cubic Cu3N, substitutional cadmium impurity at the copper site (Cd_Cu), on 1 of 24 sublattice sites
functional: r²SCAN
lattice parameter a: 3.792 Å
⟨d⟩ from the doped site to its 2 NNs: 2.640 Å
relative change in volume per atom: 0.189 %

monoclinic Ga6AlP2As5 (No. 8), substitutional selenium impurity at the phosphorus site (Se_P) (next to 1 Al and 3 Ga), on 1 of 6 sublattice sites
functional: PET-OMat-S (machine-learned potential)
substitution energy: -0.07 eV

orthorhombic In4Ga3AlN8 (No. 35), substitutional lead impurity at the indium site (Pb_In) (site 3 of 3), on 1 of 8 sublattice sites
functional: GGA-PBEsol
substitution energy: 2.09 eV

monoclinic Zn4STeSe2 (No. 6)
functional: r²SCAN
theoretical band gap: 1.33 eV

triclinic Bi2Sb2STe5 (No. 2), substitutional phosphorus impurity at the antimony site (P_Sb), on 1 of 6 sublattice sites
functional: r2SCAN-L
remark: doubtful: it includes the strain energy of another functional's geometry
substitution energy: 0.85 eV

monoclinic HfPt2Se3Te3 (No. 8), two-dimensional structure, 1-layer slab
functional: rVV10
remark: doubtful
EA: 4.65 eV

monoclinic Nb2TiSe6 (No. 12), two-dimensional structure, 2L
functional: MS-PBEl
theoretical band gap: 0.00 eV

tetragonal Ta2Ni3(100) slab (No. 129), 9.4 Å thick layer
functional: BLYP
E_vac − E_F: 3.42 eV

orthorhombic Nb3C (No. 59)
functional: PET-MAD-S 1.6 (machine-learned potential)
compression modulus: 188 GPa

cubic TiNiZnIn(110) slab (No. 216), 4.4 Å thick layer
functional: GGA-PBEsol
surface energy σ: 1.29 J/m2

CsFeGaF6 (P312)
functional: PET-OMat-S (machine-learned potential)
C44: 11.64 GPa
ν_VRH: 0.324
longitudinal sound velocity v_l (polycrystalline): 3.662 km s⁻¹
v_t (polycrystal): 1.868 km s⁻¹
Debye temperature Θ_D from the average sound velocity: 234.4 K

Zr3AlC2 MAX phase, substitutional tantalum impurity at the zirconium site (Ta_Zr) (3-fold site), on 1 of 24 sublattice sites
functional: AM05
remark: doubtful: it includes the strain energy of another functional's geometry
substitution energy: 0.12 eV